DFT results

- amorphous ternary oxide containing indium and gallium in a mole ratio of 1 to 2, Ga atom (bonded to 4 O; 2.77 Å from the defect) at interstitial H (charge +1; as a hydroxyl; nearest metals Ga at 2.5 Å, Ga at 2.6 Å, Ga at 2.8 Å, Ga at 2.9 Å and In at 3.1 Å): LAK on r2SCAN geometries (remark: such values missed their lab check; a learned potential made the glass; includes a lasting rearrangement of the glass; the sign means little, as η is near 1) ⁷¹Ga quadrupole coupling constant (C_Q) 17.8 MHz
- amorphous ternary oxide containing gallium and zinc in a mole ratio of 5 to 1, Ga atom (bonded to 4 O; 3.90 Å from the defect) at interstitial H (charge -1; as H on metal; nearest metals Ga at 1.7 Å, Ga at 1.8 Å, Ga at 2.8 Å, Ga at 3.0 Å and Ga at 3.6 Å): HSE06 on r2SCAN geometries (remark: such values missed their lab check; a learned potential made the glass; usually not the lowest form at this charge; includes a lasting rearrangement of the glass) ⁷¹Ga quadrupole coupling constant (C_Q) 26.6 MHz
- amorphous ternary oxide containing gallium and zinc in a mole ratio of 2 to 1, Ga atom (bonded to 4 O; 2.83 Å from the defect) at an O vacancy (charge +2; the missing O was bonded to 2 Ga and 1 Zn; nearest metals Zn at 1.9 Å, Ga at 2.5 Å, Ga at 2.8 Å, Ga at 2.8 Å and Ga at 3.2 Å): LAK on r2SCAN geometries (remark: such values missed their lab check; a learned potential made the glass) ⁷¹Ga quadrupole coupling constant (C_Q) -11.9 MHz
- amorphous In-Ga oxide (In:Ga = 1:5), Ga atom (bonded to 5 O; 3.07 Å from the defect) at an O vacancy (charge 0; the missing O was bonded to 1 In and 2 Ga; nearest metals In at 1.8 Å, Ga at 1.8 Å, Ga at 3.0 Å, Ga at 3.1 Å and Ga at 3.5 Å): DFT-r2SCAN (remark: such values missed their lab check; a learned potential made the glass) ⁷¹Ga quadrupole coupling constant (C_Q) -22.4 MHz, asymmetry parameter η of the electric field gradient tensor 0.63
- amorphous InGaZnO_x (In/Ga/Zn molar ratio 1/4/1), Ga atom (bonded to 4 O; to 5 O without the defect; 2.23 Å from the defect) at interstitial H (charge -1; as a hydroxyl; nearest metals Ga at 2.2 Å, Ga at 2.7 Å, Ga at 2.7 Å, Ga at 2.8 Å and In at 3.0 Å): LAK on r2SCAN geometries (remark: such values missed their lab check; a learned potential made the glass; metals trap two of the electrons, and in HSE06 such forms are almost never as stable as charge +1; includes a lasting rearrangement of the glass) ⁷¹Ga quadrupole coupling constant (C_Q) 11.7 MHz
- amorphous InGaZnO_x (In/Ga/Zn molar ratio 3/2/1), Ga atom (bonded to 5 O; 3.64 Å from the defect) at an O vacancy (charge 0; the missing O was bonded to 1 In and 2 Ga; nearest metals Ga at 1.5 Å, In at 1.9 Å, Ga at 2.2 Å, Ga at 3.4 Å and Ga at 3.5 Å): LAK on r2SCAN geometries (remark: such values missed their lab check; a learned potential made the glass) ⁷¹Ga quadrupole coupling constant (C_Q) 12.8 MHz
- amorphous-phase Ga₂O₃, Ga atom (bonded to 4 O; 3.76 Å from the defect) at an O vacancy holding two H (charge 0; as two H on metals; the missing O was bonded to 3 Ga; nearest metals Ga at 1.8 Å, Ga at 1.9 Å, Ga at 2.0 Å, Ga at 2.8 Å and Ga at 3.2 Å): DFT-r2SCAN (remark: such values missed their lab check; a learned potential made the glass) ⁷¹Ga quadrupole coupling constant (C_Q) 16.5 MHz, asymmetry parameter η of the electric field gradient tensor 0.38
- amorphous ternary oxide containing indium and gallium in a mole ratio of 2 to 1, Ga atom (bonded to 4 O at 1.82 to 2.00 Å), sample 6, generated by quenching, no defect introduced: r2SCAN with semicore states (remark: such values missed their lab check; a learned potential made the glass) ⁷¹Ga quadrupole coupling constant (C_Q) -35.0 MHz
- amorphous InGaZnO_x (In/Ga/Zn molar ratio 2/3/1), Ga atom (bonded to 4 O at 1.84 to 1.96 Å), sample 3, generated by quenching, no defect introduced: LAK on r2SCAN geometries (remark: such values missed their lab check; a learned potential made the glass) ⁷¹Ga quadrupole coupling constant (C_Q) -24.1 MHz
- amorphous InGaZnO_x (In/Ga/Zn molar ratio 2/1/2), Ga atom (bonded to 5 O; 3.84 Å from the defect) at an O vacancy holding one H (charge -1; as H on metal; the missing O was bonded to 1 In, 1 Ga and 1 Zn; nearest metals Ga at 1.8 Å, Zn at 1.9 Å, Zn at 2.5 Å, In at 2.7 Å and Ga at 3.6 Å): DFT-r2SCAN (remark: such values missed their lab check; a learned potential made the glass; it may ionize in a larger cell; metals trap two of the electrons, and in HSE06 such forms are almost never as stable as charge +1) ⁷¹Ga quadrupole coupling constant (C_Q) -20.3 MHz, asymmetry parameter η of the electric field gradient tensor 0.82
- amorphous ternary oxide containing indium and gallium in a mole ratio of 1 to 1, Ga atom (bonded to 4 O; 3.91 Å from the defect) at interstitial H (charge -1; as a hydroxyl; nearest metals Ga at 2.4 Å, In at 2.5 Å, In at 2.6 Å, Ga at 2.6 Å and Ga at 2.8 Å): HSE06 on r2SCAN geometries (remark: such values missed their lab check; a learned potential made the glass; it may ionize in a larger cell; metals trap two of the electrons, and in HSE06 such forms are almost never as stable as charge +1; includes a lasting rearrangement of the glass) ⁷¹Ga quadrupole coupling constant (C_Q) -10.8 MHz
- amorphous Ga-Zn oxide (Ga:Zn = 1:1), Ga atom (bonded to 4 O at 1.80 to 1.91 Å), defect-free, quenched sample 8: r2SCAN with semicore states (remark: such values missed their lab check; a learned potential made the glass) ⁷¹Ga quadrupole coupling constant (C_Q) 19.6 MHz
- amorphous InGaZnO_x (In/Ga/Zn molar ratio 2/1/1), Ga atom (bonded to 6 O; 3.47 Å from the defect) at two interstitial H from a split H2 (charge 0; as one H on metal and a hydroxyl; the metals nearest to either H are In at 1.7 Å, Zn at 2.5 Å, Ga at 2.6 Å, In at 2.6 Å and Ga at 3.0 Å): DFT-r2SCAN (remark: such values missed their lab check; a learned potential made the glass; the structure isn't a minimum in HSE06) ⁷¹Ga quadrupole coupling constant (C_Q) -22.2 MHz, asymmetry parameter η of the electric field gradient tensor 0.21